DFT results

Zr2Ir3Ni3 in Pmmm, Fe substituting for Ir (site 3 of 3), 16.7% Fe by DFT-PBEsol → DOS near E_F (about ±0.4 eV) 0.801 states/eV per atom, spin polarization near the Fermi level -18.49 %, total magnetization of the cell 3.418 Bohr magnetons, maximum local spin moment 2.244 Bohr magnetons
(110) Mg2ZrTi surface in P4mm, #99, d_slab = 10.5 Å by r²SCAN+D3(BJ) → E_surf 1.62 J/m^2
Rb2NiCl5 in I4mm, (100) surface, 14.1 Å film by hybrid DFT (HSE06) → nearest-neighbor distance averaged over all atoms 2.517 Å, extent of the slab's atomic coordinates along the surface normal 13.65 Å, minimum atomic pair distance r_min 2.196 Å
(111) L12 CrPt3 surface in Pm-3m, #221, d_slab = 4.5 Å by DFT (r2SCAN) (remark: doubtful) → electron work function 5.16 eV
(11-20) Hf2CSi surface in P6_3/mmc, #194, d_slab = 8.1 Å by HISS → electron work function 3.37 eV
(100) MnFe3 surface in I4/mmm, #139, d_slab = 6.9 Å by DFT (r2SCAN) (remark: doubtful) → electron work function 4.50 eV
TaNbNi2Si2 in Pmn2_1, #31 by DFT-PBEsol → volume per atom 13.2 Å³/atom
PdNi3Se6 in R3, #146, neutral Pd antisite on the Ni site (Pd(Ni)) (site 3 of 3), 30-atom host supercell by DFT (r2SCAN) → average nearest-neighbor outward relaxation at the defect site 0.098 Å, largest host-atom relaxation distance 0.103 Å